HfSiO4 (space group I41/amd), Ti on Hf's site next to a vacancy of O, charge +1, spin 1/2, about Cs symmetry, nucleus: O with 1 Si at 1.65 Å, 1 Hf at 2.19 Å and 1 Ti at 2.19 Å, 2.19 Å from the atom with the most spin
functional: HSE06
Fermi contact hyperfine coupling a_iso of ¹⁷O: 5.45 MHz
uniaxial hyperfine constant b of the oxygen-17 nucleus (A∥ = a + 2b): -1.33 MHz
Voronoi spin population of the atom: 0.019 electrons
net s-electron spin within the atom's projector augmented-wave sphere: -0.001 electrons
p-orbital spin population in the atom's PAW sphere: -0.001 electrons

monoclinic ZrO₂ (space group P2₁/c), Ir substituting for Zr, charge +1, spin 1, about C1 symmetry, nucleus: O with 1 Ir at 2.05 Å and 3 Zr at 2.22 to 2.52 Å, 2.05 Å from the atom with the most spin
functional: r2SCAN on HSE06 geometries
remark: the ground state is unsure; in a test radical the isotropic part was over 25% off the all-electron value
Fermi contact hyperfine coupling a_iso of ¹⁷O: -6.13 MHz
uniaxial hyperfine constant b of the oxygen-17 nucleus (A∥ = a + 2b): -6.04 MHz

alpha-Al₂O₃, interstitial Mo, charge +1, spin 1/2, about Ci symmetry, nucleus: O with 4 Al at 1.87 to 2.17 Å and 1 Mo at 2.12 Å, 2.12 Å from the atom with the most spin, mean of 2 alike
functional: HSE06
Fermi contact hyperfine coupling a_iso of ¹⁷O: -1.13 MHz
uniaxial hyperfine constant b of the oxygen-17 nucleus (A∥ = a + 2b): -5.49 MHz
¹⁷O nuclear quadrupole coupling e²Qq/h: -1.20 MHz
EFG asymmetry parameter η: 0.67
Voronoi spin population of the atom: 0.043 electrons
p-orbital spin population in the atom's PAW sphere: 0.017 electrons

wurtzite ZnO (space group P63mc), S on O's site next to S on O's site, charge +1, spin 1/2, about Cs symmetry, nucleus: O with 4 Zn at 1.93 to 1.99 Å, 3.36 Å from the atom with the most spin, mean of 2 alike
functional: HSE06
remark: this charge is never the stable one
Fermi contact hyperfine coupling a_iso of ¹⁷O: -8.72 MHz
uniaxial hyperfine constant b of the oxygen-17 nucleus (A∥ = a + 2b): -6.64 MHz
¹⁷O nuclear quadrupole coupling e²Qq/h: -0.62 MHz
EFG asymmetry parameter η: 0.67
Voronoi spin population of the atom: 0.039 electrons
net s-electron spin within the atom's projector augmented-wave sphere: 0.001 electrons

MgO (space group Fm-3m), Sc on Mg's site next to Ti on Mg's site, charge +1, spin 1, about C2v symmetry, nucleus: O with 4 Mg at 2.07 to 2.16 Å, 1 Sc at 2.11 Å and 1 Ti at 2.15 Å, 2.15 Å from the atom with the most spin, mean of 2 alike
functional: HSE06
Fermi contact hyperfine coupling a_iso of ¹⁷O: 2.25 MHz
uniaxial hyperfine constant b of the oxygen-17 nucleus (A∥ = a + 2b): 1.71 MHz
¹⁷O nuclear quadrupole coupling e²Qq/h: 0.74 MHz
EFG asymmetry parameter η: 0.29
Voronoi spin population of the atom: 0.053 electrons
net s-electron spin within the atom's projector augmented-wave sphere: -0.001 electrons

m-HfO₂, interstitial Ir, charge 0, spin 1/2, about C1 symmetry, nucleus: O with 1 Ir at 2.07 Å and 3 Hf at 2.15 to 2.20 Å, 2.07 Å from the atom with the most spin
functional: HSE06
remark: this charge is never the stable one
Fermi contact hyperfine coupling a_iso of ¹⁷O: -8.49 MHz
uniaxial hyperfine constant b of the oxygen-17 nucleus (A∥ = a + 2b): -0.99 MHz
¹⁷O nuclear quadrupole coupling e²Qq/h: -4.84 MHz
EFG asymmetry parameter η: 0.63
Voronoi spin population of the atom: 0.005 electrons
net s-electron spin within the atom's projector augmented-wave sphere: 0.001 electrons

rutile GeO₂ (space group P4₂/mnm), Cr substituting for Ge, charge 0, spin 1, about D2h symmetry, nucleus: O with 2 Ge at 1.89 Å and 1 Cr at 1.90 Å, 1.9 Å from the atom with the most spin, mean of 2 alike
functional: PBEsol on HSE06 geometries
Fermi contact hyperfine coupling a_iso of ¹⁷O: 4.21 MHz
uniaxial hyperfine constant b of the oxygen-17 nucleus (A∥ = a + 2b): 1.94 MHz
¹⁷O nuclear quadrupole coupling e²Qq/h: 5.51 MHz
Voronoi spin population of the atom: -0.021 electrons

anatase TiO2 (space group I41/amd), N on O's site next to Y on Ti's site, charge -1, spin 1/2, about C2v symmetry, nucleus: O with 3 Ti at 1.84 to 2.01 Å, 3.91 Å from the atom with the most spin, mean of 2 alike
functional: HSE06
remark: this charge is never the stable one
Fermi contact hyperfine coupling a_iso of ¹⁷O: 2.24 MHz
uniaxial hyperfine constant b of the oxygen-17 nucleus (A∥ = a + 2b): 0.17 MHz
¹⁷O nuclear quadrupole coupling e²Qq/h: -0.69 MHz
EFG asymmetry parameter η: 0.59
Voronoi spin population of the atom: -0.001 electrons

c-In₂O₃, pair made of Zn substituting for In and Zr substituting for In, charge +1, spin 1/2, on the In site with 6 O at a mean 2.19 Å and the In site with 6 O at a mean 2.19 Å, about C1 symmetry, nucleus: O with 3 In at 2.17 to 2.27 Å, with the most spin
functional: DD-PBE0 on HSE06 geometries
Fermi contact hyperfine coupling a_iso of ¹⁷O: -45.7 MHz
uniaxial hyperfine constant b of the oxygen-17 nucleus (A∥ = a + 2b): -122 MHz
¹⁷O nuclear quadrupole coupling e²Qq/h: -13.1 MHz
Voronoi spin population of the atom: 0.823 electrons

ZrHfO₄ (space group Pc), pair made of C substituting for O and La substituting for Zr, polar orthorhombic phase, Hf and Zr in alternate (001) planes, charge 0, spin 1/2, on the O site with 1 Hf and 2 Zr at a mean 2.11 Å, about C1 symmetry, nucleus: O with 2 Zr at 2.00 to 2.20 Å and 1 Hf at 2.10 Å, 2.85 Å from the atom with the most spin
functional: HSE06
Fermi contact hyperfine coupling a_iso of ¹⁷O: -9.53 MHz
uniaxial hyperfine constant b of the oxygen-17 nucleus (A∥ = a + 2b): -3.32 MHz
¹⁷O nuclear quadrupole coupling e²Qq/h: 0.98 MHz
EFG asymmetry parameter η: 0.79
Voronoi spin population of the atom: 0.026 electrons
net s-electron spin within the atom's projector augmented-wave sphere: 0.001 electrons

β-Ga2O3 (space group C2/m), Fe on Ga's site next to Zr on Ga's site, charge +1, spin 5/2, on the Ga site with 6 O at a mean 2.00 Å and the Ga site with 6 O at a mean 2.00 Å, about C1 symmetry, nucleus: O with 2 Ga at 1.84 Å and 1 Fe at 1.96 Å, 1.96 Å from the atom with the most spin
functional: r2SCAN on HSE06 geometries
remark: in a test radical the isotropic part was over 25% off the all-electron value
Fermi contact hyperfine coupling a_iso of ¹⁷O: -17.9 MHz
uniaxial hyperfine constant b of the oxygen-17 nucleus (A∥ = a + 2b): -1.71 MHz

cassiterite (SnO₂), pair made of Al substituting for Sn and Nb substituting for Sn, charge +1, spin 1/2, about Cs symmetry, nucleus: O with 1 Al at 1.93 Å and 2 Sn at 2.10 Å, 2.69 Å from the atom with the most spin, mean of 2 alike
functional: r2SCAN on HSE06 geometries
remark: in a test radical the isotropic part was over 25% off the all-electron value
Fermi contact hyperfine coupling a_iso of ¹⁷O: -10.4 MHz
uniaxial hyperfine constant b of the oxygen-17 nucleus (A∥ = a + 2b): -12.2 MHz